First-principles data

Compound, Symmetry, System, Method, Remark, Surface formation energy [J m-2], experimental value
lead palladium tin telluride (Pb8PdSn7Te16), No. 8, (021) slab, DFT-r2SCAN, -, 0.19, -
MgSc6S8, P-1, (11-2) surface, DFT-r2SCAN, -, 0.61, -
LaCu2In, Fm-3m, (110) surface, DFT-r2SCAN, -, 1.04, -
antiperovskite Ca3SnO, Pm-3m, (100) surface, r2SCAN+rVV10, may be polar, 1.21, -
cubic Laves phase LaAl2, -, (110) slab, DFT-r2SCAN, -, 1.16, -
β-Ta, No. 136, (111) slab, DFT-r2SCAN, -, 2.83, "Ta (bcc, Im-3m): mean surface energy 2.8 J/m²"
Y2Ge2O7, P21/c, (10-2) surface, DFT-r2SCAN, -, 0.90, -
intermetallic Sc3Ni2, No. 148, "(12-32) slab, without spin polarization", DFT-r2SCAN, -, 1.45, -
barium strontium zinc oxide (Ba7SrZn16O24), No. 69, (111) slab, DFT-r2SCAN, -, 0.91, -
intermetallic Fe5Ir, No. 65, (001) slab, DFT-r2SCAN, -, 2.55, -
Hf4Rh5Ir, C2/m, (510) surface, DFT-r2SCAN, -, 2.11, -
zirconium nickel silicide (Zr6Ni16Si7), No. 225, "(211) slab, without spin polarization", DFT-r2SCAN, -, 2.51, -
intermetallic Y3Pt5Cu2, No. 127, (211) slab, DFT-r2SCAN, -, 1.55, -
intermetallic Fe3GaAl2, No. 194, (20-23) slab, DFT-r2SCAN, -, 1.67, -
CaMgGeO4 olivine, -, (211) slab, DFT-r2SCAN, may be polar, 1.43, -
Hf7ZrO16, P1, (010) surface, r2SCAN+rVV10, -, 1.68, -
Ba3Ti3O6(BO3)2, No. 189, (0001) slab, DFT-r2SCAN, -, 0.93, -
intermetallic Dy2Au3Ga5, No. 36, (151) slab, DFT-r2SCAN, -, 1.22, -
tantalum niobium iridium carbide (Ta7Nb8IrC16), No. 2, (100) slab, DFT-r2SCAN, -, 1.90, -
hafnium tantalum nitride (HfTaN2), No. 123, (001) slab, DFT-r2SCAN, -, 1.53, -
intermetallic Zr2Au3, No. 129, (112) slab, DFT-PBEsol, -, 1.69, -
intermetallic Y2ZrCo2, No. 71, (013) slab, DFT-r2SCAN, -, 1.35, -
ZnMoTeO6, No. 18, (001) slab, r2SCAN+rVV10, -, 0.27, -
hafnium titanium nitride (Hf2TiN), No. 194, (10-12) slab, DFT-r2SCAN, -, 2.08, -